First-principles data

- wurtzite AlN with Y on 33.3% of the cation sites, (0001) film at 0% biaxial strain, one quasi-random Al32Y16N48 cell, lowest unconstrained path found for polarization reversal in 48 formula units: HSE06 on r2SCAN+rVV10 geometries (remark: not checked against measurements) polarization switching barrier 22.8 meV per formula unit
- reconstructed bare β-Si<sub>3</sub>N<sub>4</sub>(0001), one impact of a neutral 15 eV Ar atom, impinging along the normal, 0.1 Å off the middle of the widest gap between top atoms, lateral distances 0.24 Å to N sitting 1.7 Å below the top and 1.54 Å to Si sitting 1.9 Å below the top, 0 K slab: r2SCAN molecular dynamics (remark: one trajectory, not a mean) final kinetic energy E<sub>k</sub> of the atoms left behind after a 206 fs simulation 2.60 eV, final ΔE<sub>pot</sub> (t = 206 fs) 2.11 eV, energy lost to the surrounding solid (modeled as damping) by the end of the simulation at 206 fs 6.17 eV
- amorphous indium gallium zinc oxide with an atomic ratio of In:Ga:Zn = 10:1:1, In atom (bonded to 6 O; 2.65 Å from the defect) at two interstitial H from a split H2 (charge 0; as one H on metal and a hydroxyl; the metals nearest to either H are In at 1.9 Å, In at 2.0 Å, In at 2.5 Å, In at 2.6 Å and In at 2.7 Å): HSE06 on r2SCAN geometries (remark: such values missed their lab check, which had only other elements; a learned potential made the glass) ¹¹⁵In quadrupolar coupling constant C_Q -219 MHz
- homogeneous gas-phase protolytic reaction between VOCl<sub>3</sub> and N<sub>2</sub>H<sub>4</sub> producing VO(NH<sub>2</sub>NH)Cl<sub>2</sub> and HCl: transition-state theory with Eckart tunneling on CCSD(T)//ωB97X-D3(BJ) (remark: the same calculation in ωB97M-V missed its lab check on rates; overstated, as the saddle lies below the reactants; its basis overbinds saddles with such heavy atoms, so the barrier is probably too low) log10 of the high-pressure-limit rate constant (cm³ molecule⁻¹ s⁻¹) at 100 °C -13.4, log10 of the high-pressure-limit rate constant (cm³ molecule⁻¹ s⁻¹) at 200 °C -13.8, log10 of the high-pressure-limit rate constant (cm³ molecule⁻¹ s⁻¹) at 300 °C -14.1, log10 of the high-pressure-limit rate constant (cm³ molecule⁻¹ s⁻¹) at 400 °C -14.2
- trigonal Pd<sub>2</sub>Al<sub>3</sub> in P-3m1, freestanding 0.84-nm-thick (11-20)-oriented thin film, conduction along [0001] at 300 K, 4 atomic planes thick: RPBE on rescaled r2SCAN geometries (remark: not checked against measurements) G<sub>ball</sub>/W 6.25 G₀/nm, ballistic Landauer conductance per cross-sectional area G/A 0.566 ×10¹⁵ S/m², per-area ballistic conductance ratio (G/A)/(G/A)_bulk 1.24, σ/σ<sub>bulk</sub> in the constant relaxation time approximation with τ = τ<sub>bulk</sub> 0.967
- AlN in P63mc, cleavage through a sheet of Se on N sites in the (10-10) plane, wurtzite structure, 1.62 Se per nm² or 1 per 4 primitive cells of the plane, neutral cell, cut between atomic planes 1.79 Å apart, with Al and N outermost on both sides: r2SCAN maximum local magnetic moment at a rigid opening of 0.25 Å 0.08 Bohr magnetons, maximum local magnetic moment at a rigid opening of 0.45 Å 0.08 Bohr magnetons, maximum local magnetic moment at a rigid opening of 0.65 Å 0.08 Bohr magnetons, maximum local magnetic moment at a rigid opening of 0.9 Å 0.07 Bohr magnetons, maximum local magnetic moment at a rigid opening of 1.4 Å 0.07 Bohr magnetons, maximum local magnetic moment at a rigid opening of 2.2 Å 0.07 Bohr magnetons
- InGaZnO<sub>4</sub>:Hf (R3m) at a doping concentration of 4.9×10²⁰ cm⁻³ (4% of In replaced), Ga and Zn each in their own layers, supercell of neutral dopants, lattice constants from undoped r2SCAN, 3m dopant site, SOC not included: LAK on r2SCAN geometries (remark: not checked against measurements; another form is close in energy, and other methods may prefer it) band velocity at the Fermi surface normalized to the undoped band's (corrected for the dopant array's band folding) 0.99, spectral weight of the unfolded band at the Fermi surface 99 %, Hf-projected weight of the band at E<sub>F</sub> 0.4 %, replaced-atom character of the undoped band at the Fermi surface 1.1 %
- HfO<sub>2</sub>:(Ca,Ta) in the polar Pca2₁ phase, on 6.25% and 12.5% of cation sites respectively, fully relaxed, one Hf<sub>26</sub>Ta<sub>4</sub>Ca<sub>2</sub>O<sub>64</sub> special quasirandom structure (SQS), single-domain, x_1 along the long axis and x_3 along P, with P referenced to fluorite: r2SCAN (remark: not checked against measurements; the atoms moved further after the cell was relaxed, which leaves some stress) d33 piezoelectric coefficient -2.2 pm/V, d31 piezoelectric coefficient -5.1 pm/V, d32 piezoelectric coefficient -1.5 pm/V, d15 piezoelectric coefficient -2.9 pm/V, d24 piezoelectric coefficient 8.9 pm/V, clamped-film piezoelectric coefficient d33,f along c -4.09 pm/V
- hydroxylated monoclinic HfO2(001), with 7.6 bridging OH per nm², then modified (OH replaced by F: 5.7 per nm²), recoil ejection of Hf from the surface, kick along the outward normal to the Hf atom, which has 4 Hf-O and 2 Hf-F bonds to the surface and lies 1.16 Å below the highest atom, 1.06 nm² cell at 0 K: r2SCAN molecular dynamics (remark: not checked against measurements; may be off, as the trajectory didn't conserve energy well; it passes close to another atom) recoil ejection threshold for Hf leaving as HfF<sub>2</sub>O 20.9 eV
- splitting of the B–O bond of B(OH)<sub>2</sub>-OSi(OH)<sub>3</sub> (a molecular model of borosilicate glass) on reaction with H<sub>3</sub>PO<sub>4</sub> in water, 6 added explicit waters, c(etchant) = 1 mol/L, along the associative path: ωB97M-V/SMD//B3LYP-D4 (remark: this method missed its lab check) Gibbs free energy of the reactant complex relative to the separated reactants at 25 °C 9.6 kJ/mol, Gibbs free energy of the first transition state (B-O bond formation and H transfer) relative to the separated reactants at 25 °C 36.1 kJ/mol, Gibbs free energy change for forming the intermediate adduct from the separated reactants at 25 °C 30.2 kJ/mol, ΔG(TS2, B–O cleavage + H transfer) vs. separated reactants at 25 °C 54.2 kJ/mol, relative Gibbs energy of the post-reaction complex (25 °C, separated reactants as zero) 37.2 kJ/mol
- tetragonal MoSi<sub>2</sub> in I4/mmm, Mo interstitial: r2SCAN (remark: not checked against measurements; its lowest form is Mo on Si's site plus Si interstitial; a lower path may exist) activation volume of migration in the basal plane 0.6 Å³, in-plane attempt frequency ν* (Vineyard), basal plane 16 THz, absolute value of the imaginary vibrational frequency at the transition state for diffusion within the basal plane 2.8 THz
- amorphous In-Ga oxide (In:Ga = 2:1), Ga atom (with a share of the trapped electrons; neighbours O at 1.82, 1.95 and 2.02 Å; nearest metal Ga at 2.49 Å; 2.31 Å from the defect) at an O vacancy holding one H (charge -1; as H on metal; the missing O was bonded to 2 In and 2 Ga; nearest metals In at 1.9 Å, Ga at 2.1 Å, In at 2.2 Å, Ga at 2.3 Å and Ga at 3.4 Å): r2SCAN (remark: not checked against measurements; a learned potential made the glass; it may ionize in a larger cell; metals trap two of the electrons, and in HSE06 such forms are almost never as stable as charge +1; includes a lasting rearrangement of the glass; without the cell's charged background, about 0.2 eV higher per unit of positive charge; with the core hole its sign may differ) initial-state Ga 1s core-level shift (CLS) from the mean Ga binding energy in the defect-free film 0.02 eV, defect-induced initial-state shift in the Ga 1s binding energy of the same atom -0.16 eV
- isolated Mn adatom on Ta(110) under 3% biaxial tensile strain: r2SCAN+rVV10 (remark: this method missed its lab check on metal adatoms) adsorption energy relative to the free atom (negative = bound) -3.454 eV
- h-BN-like Zn<sub>0.67</sub>Mg<sub>0.33</sub>O with 4.17% Sn and 4.17% compensating vacancies on the cation sublattice, constrained to be planar, zero stress, one Zn<sub>28</sub>Mg<sub>16</sub>Sn<sub>2</sub>O<sub>48</sub> special quasirandom structure (SQS): PBEsol (remark: not checked against measurements) a lattice parameter 3.456 angstrom, c-axis lattice parameter 4.384 angstrom
- the gas-phase protolysis NbF5 + PH3 → Nb(PH2)F4 + HF: CCSD(T)//ωB97X-D3(BJ) (remark: the same calculation in ωB97M-V missed its lab check on activation energies; its basis overbinds saddles with such heavy atoms, so the barrier is probably too low) enthalpic barrier at 298 K from infinitely separated reactants along the singlet reaction path 118.6 kJ/mol
- CuCl(110), reaction Cu* + Cl* + H(Me2amd)(g) → Cu vacancy + Cu(Me2amd)(g) + HCl(g) (Me2amd = N,N'-dimethylacetamidinate) at a top Cu atom (originally bonded to 3 Cl), 1.60 nm² cell: RPBE//r2SCAN+rVV10 (remark: r2SCAN+rVV10 missed its lab check on which materials etch; the whole slab distorted, so it may not be the real surface) net reaction energy per atom removed 2.62 eV
- cubic Nb in Im-3m, sulfur interstitial at an edge dislocation with Burgers vector b = 1/2⟨111⟩, b = 1/2⟨111⟩, line direction ⟨112⟩, slip plane (110), defect spacing of 8.0 Å along the line: PBEsol (remark: the same calculation in r2SCAN missed its lab check in other metals) defect–dislocation interaction energy, with attraction counted as positive 1.36 eV
- hydroxylated wz-ZnO(0001) with 5.6 bridging OH per nm², reaction O-H* + O-Zn(OH)* → (O)2Zn* + H2O (condensation; following O-H* + ZnMe2 → O-ZnMe* + CH4 and then O-ZnMe* + H2O → O-Zn(OH)* + CH4; the grafted Zn is bonded to one O and one OH of the surface), surface supercell of 1.08 nm²: r2SCAN+rVV10 (remark: not checked against measurements; the polar slab has an unscreened field) best-site reaction energy, products separated 1.88 eV
- InF<sub>3</sub> (01-12), reaction In(acnac)2* + F* → In vacancy + InF(acnac)2(g) (acnac = 4-iminopent-2-en-2-olate) at a top In atom (originally bonded to 6 F), cell area 1.17 nm²: r2SCAN+rVV10 (remark: not checked against measurements; a state may be metastable; crowded by its periodic images) desorption energy (E<sub>des</sub>) of the etch product 4.33 eV
- lone O ad-atom on Ni(100): RPBE (remark: the same calculation in r2SCAN+rVV10 missed its lab check on barriers) adatom migration barrier for hopping in the most favourable direction 0.569 eV
- a-InGaO (In:Ga = 1:2), O atom (bonded to 1 In and 2 Ga; 3.69 Å from the defect) at an O vacancy holding one H (charge -1; as H on metal; the missing O was bonded to 1 In and 3 Ga; nearest metals Ga at 1.4 Å, Ga at 2.0 Å, Ga at 2.3 Å, In at 3.1 Å and Ga at 3.3 Å): LAK on r2SCAN geometries (remark: such values missed their lab check; a learned potential made the glass; metals trap two of the electrons, and in HSE06 such forms are almost never as stable as charge +1) ¹⁷O C_Q 4.67 MHz
- initially clean Cu<sub>2</sub>O(111) with 7.3 nm⁻² of O replaced, each by 2 Cl, cell area 1.24 nm²: r2SCAN+rVV10 (remark: a rebuilt layer, which a real surface needn't reach; from a provisional projection) mean ICOHP of the intact back bonds to Cu, O before the modification (surface Cu bonded to 1 Cl of the added atoms) -0.99 eV, mean ICOHP of the intact back bonds to Cu, O after the modification (surface Cu bonded to 1 Cl of the added atoms) -0.93 eV
- the aqueous cleavage of the Si-Si bond of SiF3-SiH2BH3⁻ (a cluster model of boron-doped silicon) by F⁻, 3 further explicit waters, etchant at 1 mol/L, associative path: PBE0-D3(BJ)/SMD//B3LYP-D4 (remark: this method missed its lab check; no saddle was found, so a constrained structure stands in for it; in ωB97M-V/SMD it lies below a neighboring minimum, so is no barrier from that side; continuum solvation is poor at so high a charge) relative Gibbs energy of TS1 (Si-F formation, 25 °C, separated reactants taken as zero) 40.8 kJ/mol
- gaseous SbOBr3, name: tribromooxoantimony: binary-encounter-Bethe (BEB) theory on G0W0 levels//ωB97X-D3(BJ) (remark: not checked against measurements) total ionization cross section at an incident electron energy of 12 eV 0.364 Å², total ionization cross section at an incident electron energy of 15 eV 3.02 Å², total ionization cross section at an incident electron energy of 20 eV 7.46 Å², total ionization cross section at an incident electron energy of 30 eV 13.0 Å², total ionization cross section at an incident electron energy of 50 eV 17.0 Å², total ionization cross section at an incident electron energy of 70 eV 17.5 Å²